Computed values

r²SCAN predicts that a neutral vacant nickel site (Vac$_{Ni}$) (4-fold site) in PdNi$_5$Se$_8$ (space group #119) (28-atom cell, from the pure elements) has an energy of formation of 0.63 eV.
DFT-LDA gives a neutral Ag-on-Au antisite (next to 3 Ag, 4 Au and 5 Zn) in Au5Ag4Zn4 (space group P-1) (26-atom cell, from the pure elements) (remark: doubtful: it includes the strain energy of another functional's geometry) an energy of formation of 0.25 eV.
PET-OMat-S (machine-learned potential) predicts that a neutral Ag vacancy (site 6 of 8) in Ag8CuIn3 (space group P3m1) (48-atom cell, from the pure elements) has an energy of formation of 0.56 eV.
PET-OMat-S+D3(BJ) (machine-learned potential) predicts that a neutral Se vacancy (next to 3 Bi) in Ba2Bi2Se5 (space group P-3m1) (36-atom cell, from the pure elements) has an energy of formation of 2.09 eV.
DFT-LDA predicts that neutral aluminum on the arsenic site (Al$_{As}$) in InAlAsSb (space group #156) (36-atom cell, from the pure elements) (remark: doubtful: it includes the strain energy of another functional's geometry) has an energy of formation of 2.39 eV.
MACE-MPA-0 (machine-learned potential) predicts that a neutral vacant yttrium site (Vac$_{Y}$) in YOs$_3$B$_2$ (space group #191) (36-atom cell, from the pure elements) has an energy of formation of 3.74 eV.
HSE predicts that a neutral vacant lanthanum site (Vac$_{La}$) in LaY$_4$ (space group #166) (35-atom cell, Y-rich) (remark: doubtful: it includes the strain energy of another functional's geometry) has an energy of formation of 1.86 eV.
DFT-LDA predicts that a neutral vacant cadmium site (Vac$_{Cd}$) in Rb$_2$Cd$_2$SSe$_2$ (space group #12) (28-atom cell, from the pure elements) (remark: doubtful: it includes the strain energy of another functional's geometry) has an energy of formation of 3.28 eV.
TM gives a neutral Ga vacancy (7-fold site) in Sr3Ag2Ga7 (space group C2/m) (36-atom cell, from the pure elements) (remark: doubtful: it includes the strain energy of another functional's geometry) an energy of formation of 1.43 eV.
HSE gives neutral germanium on the tin site (Ge$_{Sn}$) (site 1 of 3) in SnGe (space group #187) (36-atom cell, Ge-rich) (remark: doubtful: it includes the strain energy of another functional's geometry) an energy of formation of 0.23 eV.
r²SCAN+rVV10 predicts that neutral calcium on the iridium site (Ca$_{Ir}$) in CaIrCoSi$_2$ (space group #119) (25-atom cell, from the pure elements) has an energy of formation of 4.94 eV.
PET-OMAD-S (machine-learned potential) predicts that neutral titanium on the aluminum site (Ti$_{Al}$) in TiCu$_2$Al (space group #10) (36-atom cell, from the pure elements) has an energy of formation of 0.45 eV.
HSE gives a neutral interstitial boron atom (B$_{i}$) in Mo$_7$Ag (space group #123) (32-atom cell, Ag-rich) (remark: doubtful: it includes the strain energy of another functional's geometry) an energy of formation of 0.67 eV.
DFT-LDA predicts that a neutral Si vacancy in Ni5Si2 (space group Cccm) (28-atom cell, Si-rich) (remark: doubtful: it includes the strain energy of another functional's geometry) has an energy of formation of 3.64 eV.
GGA-PBEsol gives a neutral vacant magnesium site (Vac$_{Mg}$) (site 2 of 3) in Mg$_3$Sc$_2$SiO$_8$ (space group #8) (28-atom cell, from the pure elements) an energy of formation of 8.64 eV.
DFT-LDA gives neutral aluminum on the gallium site (Al$_{Ga}$) (site 3 of 4) in Ga$_2$AlN$_3$ (space group #6) (24-atom cell, from the pure elements) (remark: doubtful: it includes the strain energy of another functional's geometry) an energy of formation of -1.94 eV.
DFT-LDA gives neutral silver on the iridium site (Ag$_{Ir}$) (14-fold site) in Sc$_4$Ir$_3$Ag (space group #166) (32-atom cell, from the pure elements) (remark: doubtful: it includes the strain energy of another functional's geometry) an energy of formation of 1.17 eV.
r²SCAN+SOC predicts that a neutral interstitial argon atom (Ar$_{i}$) in Mg$_3$Sc$_4$Ru (space group #123) (32-atom cell, from the pure elements) (remark: doubtful: it includes the strain energy of another functional's geometry) has an energy of formation of 5.23 eV.
r²SCAN+D4 predicts that a neutral vacant aluminum site (Vac$_{Al}$) (next to 1 As and 3 P) in In$_2$Al$_2$P$_3$As (space group #156) (32-atom cell, from the pure elements) has an energy of formation of 4.94 eV.
PET-OMat-S (machine-learned potential) predicts that neutral iridium on the yttrium site (Ir$_{Y}$) in CaBe2Ge2-type YIr$_2$Si$_2$ (30-atom cell, from the pure elements) has an energy of formation of 4.42 eV.
PET-OMat-S (machine-learned potential) gives a neutral vacant barium site (Vac$_{Ba}$) in Ba$_2$Au (space group #139) (27-atom cell, Ba-rich) an energy of formation of 0.68 eV.
DFT-LDA gives a neutral interstitial copper atom (Cu$_{i}$) in MnSb$_4$Se$_7$ (space group #12) (36-atom cell, from the pure elements) (remark: not the ground state; doubtful: it includes the strain energy of another functional's geometry) an energy of formation of 0.44 eV.
HSE predicts that neutral antimony on the zinc site (Sb$_{Zn}$) in Sr$_2$ZnNSb (space group #11) (30-atom cell, from the pure elements) (remark: doubtful: it includes the strain energy of another functional's geometry) has an energy of formation of 1.79 eV.
PET-OMat-S+D3(BJ) (machine-learned potential) predicts that a neutral vacant indium site (Vac$_{In}$) in InGa$_3$Te$_2$Se$_2$ (space group #160) (32-atom cell, from the pure elements) has an energy of formation of 2.13 eV.